potassium zinc fluoride (100) [Pm3̄m]/RbHgF₃(100) [Pm3̄m] stack; r2SCAN+rVV10 with HSE06 band edges; valence offset (film less substrate): -0.906 eV; conduction offset (film less substrate): 3.25 eV
Zn(0001) on Al2O3(100) (β-gallia structure); r2SCAN+rVV10 with HSE06 band edges; electron barrier: 2.62 eV